We ran a mean-field microkinetic model on rev-vdW-DF2 (worse than guessing on published processes) on the thermal ALD cycle WO$_{2}$Cl$_{2}$ / purge / NH$_{3}$ / purge for W on W(110) (doses: 10 Pa for 2 s then 100 Pa for 10 s, with 5 s purges) (remark: this model missed its lab check; saturation is unsure, as dense layers rebuild the surface; no growth of W; that may be false, as this functional puts deposition too far uphill) and found that its net GPC (W, 300 °C) is 0.00 atoms/nm² and its net GPC (W, 400 °C) is 0.00 atoms/nm².